Calculated properties

DFT-r2SCAN run on cubic Ga2PtLi (Fm-3m, cubic) finished: Drude plasma energy = 7.3 eV, Fermi velocity vF (rms) = 1.17 ×10⁶ m/s, D(EF) including both spins = 0.21 per eV per atom, electron–phonon coupling constant λ = 0.50, transport electron-phonon coupling constant = 0.49, phonon energy at which the cumulative transport electron-phonon coupling reaches half its total = 9.6 meV
DFT-r2SCAN run on Sc4S3 (Cmmm) finished: plasma frequency along the a axis = 2.6 eV, plasma energy ħω_p in the b direction = 2.8 eV, Drude plasma energy ħω_p in the c direction = 3.3 eV
PBEsol+SOC run on Cr3Si-type OsMo3 finished: Drude plasma energy = 4.6 eV, Fermi velocity vF (rms) = 0.36 ×10⁶ m/s, D(EF) including both spins = 0.98 per eV per atom, electron–phonon coupling constant λ = 1.34, transport electron-phonon coupling constant = 1.38, phonon energy at which the cumulative transport electron-phonon coupling reaches half its total = 13 meV
DFT-r2SCAN run on tetragonal HfGeTe (P4/nmm, tetragonal) finished: Drude plasma energy = 3.7 eV, Fermi velocity vF (rms) = 0.79 ×10⁶ m/s, D(EF) including both spins = 0.20 per eV per atom, electron–phonon coupling constant λ = 0.18, transport electron-phonon coupling constant = 0.20, phonon energy at which the cumulative transport electron-phonon coupling reaches half its total = 19 meV
DFT-r2SCAN run on LaHf2Ir2 (I4/mmm) finished: plasma frequency along the a axis = 4.0 eV, Drude plasma energy ħω_p in the c direction = 3.1 eV
DFT-r2SCAN run on tetragonal In3BiTe2 (I4/mmm, tetragonal) finished: Drude plasma energy = 5.7 eV, Fermi velocity vF (rms) = 1.05 ×10⁶ m/s, Allen–Dynes logarithmically averaged phonon energy = 8.0 meV, λ-weighted rms phonon frequency √⟨ω²⟩ = 9.2 meV, product λ⟨ω²⟩ of electron-phonon coupling strength and mean-square phonon energy = 52 meV², phonon energy ħω where cumulative λ(ω) reaches λ/2 = 9.2 meV
PBEsol+SOC run on CsCl-type TlY (Pm-3m, cubic) finished: Drude plasma energy = 3.7 eV, Fermi velocity vF (rms) = 0.41 ×10⁶ m/s, D(EF) including both spins = 0.82 per eV per atom, electron–phonon coupling constant λ = 0.31, transport electron-phonon coupling constant = 0.55, phonon energy at which the cumulative transport electron-phonon coupling reaches half its total = 7.2 meV
DFT-r2SCAN run on hexagonal Nb3MgS6 (P6_322, hexagonal) finished: Drude plasma energy = 2.4 eV, Fermi velocity vF (rms) = 0.36 ×10⁶ m/s, D(EF) including both spins = 0.34 per eV per atom, electron–phonon coupling constant λ = 0.44, transport electron-phonon coupling constant = 0.44, phonon energy at which the cumulative transport electron-phonon coupling reaches half its total = 19 meV
PBEsol+SOC run on hexagonal BiPd (P6_3/mmc, hexagonal) finished: plasma frequency along the a axis = 6.2 eV, Drude plasma energy ħω_p in the c direction = 5.6 eV
DFT-PBEsol run on full-Heusler SnTiCo2 finished: plasma frequency of the majority-spin carriers = 2.7 eV, majority-spin density of states at the Fermi level = 0.25 per eV per atom, λ (majority spin) = 0.21, transport EPC parameter in the majority spin channel = 0.24
DFT-r2SCAN run on orthorhombic OsDyB2 (Pnma, orthorhombic) finished: plasma frequency along the a axis = 2.1 eV, plasma energy ħω_p in the b direction = 1.9 eV, Drude plasma energy ħω_p in the c direction = 1.7 eV
PBEsol+SOC run on TiSb2 (I4/mcm) finished: Drude plasma energy = 1.6 eV, Fermi velocity vF (rms) = 0.33 ×10⁶ m/s, Allen–Dynes logarithmically averaged phonon energy = 16 meV, λ-weighted rms phonon frequency √⟨ω²⟩ = 20 meV, product λ⟨ω²⟩ of electron-phonon coupling strength and mean-square phonon energy = 41 meV², phonon energy ħω where cumulative λ(ω) reaches λ/2 = 16 meV